When FeCo4 (space group I4/mmm) is calculated with DFT-PBEsol, the E_form is 0.03 eV atom⁻¹. When Co₉WTa₂ (space group R3̄m) is calculated with MACE-MPA-0 (machine-learned potential), the E_form is -0.18 eV atom⁻¹. When SnGe₃O₈ (space group C2) is calculated with PBE+D3 (remark: doubtful: it includes the strain energy of another functional's geometry), the E_form is -1.52 eV atom⁻¹. When MoTaN₂ (space group P3̄m1) is calculated with DFT-PBEsol, the E_form is -0.86 eV atom⁻¹. When alpha-PbO (space group P4/nmm) is calculated with SevenNet-l3i5 (machine-learned potential) (remark: doubtful: it includes the strain energy of another functional's geometry), the E_form is -1.12 eV atom⁻¹. In the lab, it shows a formation enthalpy of -217.3 kJ/mol (litharge, 298 K). We ran PET-MAD-S 1.6 (machine-learned potential) on MoPBr (space group R3m) (remark: doubtful: it includes the strain energy of another functional's geometry) and found that its E_form is -0.30 eV atom⁻¹. We ran DFT-PBEsol on TlCsClI (space group P4mm) (remark: doubtful: it includes the strain energy of another functional's geometry) and found that its E_form is -1.49 eV atom⁻¹. When Pd₄GeSi (space group C2/m) is calculated with DFT-PBEsol, the E_form is -0.56 eV atom⁻¹. We ran DFT-PBEsol on Ni₃Fe₂ (space group Immm) (remark: doubtful: it includes the strain energy of another functional's geometry) and found that its E_form is -0.04 eV atom⁻¹. We ran MACE-MPA-0+D3(BJ) (machine-learned potential) on Pb₂Cs₂BrCl₅ (space group I4/mmm) and found that its E_form is -1.70 eV atom⁻¹. We ran DFT-PBEsol on SrPdPt4 (space group P-6m2) and found that its E_form is -0.49 eV atom⁻¹. When Ga3Al2AsSb4 (space group Imm2) is calculated with DFT-r2SCAN, the E_form is -0.28 eV atom⁻¹.